When SnO2 (rutile, P42/mnm) is measured, the formation enthalpy is -138.8 kcal/mol. DFT (PBE) predicts that α-PbO2-type SnO2 (remark: doubtful: it includes the strain energy of another functional's geometry) has a formation energy per atom of -1.7 eV atom⁻¹.
DFT (PBE) gives a neutral Zn vacancy in Mg2Cu3Zn (R-3m) (24-atom cell) (remark: doubtful: the average over energy may be far from the value at the Fermi level itself, and can even change the other way) an average DOS within approximately ±0.4 eV of the Fermi level of 0.375 states/eV per atom.
PBE+rVV10L gives Al substituting for Zn in LiNbO3-type ZnTiO3 (R3c) (25% Al) a total spin moment per cell of 0.997 μB and a maximum local spin moment of 0.414 μB.
DFT (PBE) gives a slab cut parallel to the (10-10) plane of AuCuSn2 (about 7 Å thick, with Ga for the outermost Sn) an average DOS within approximately ±0.2 eV of the Fermi level of 0.333 states/eV per atom.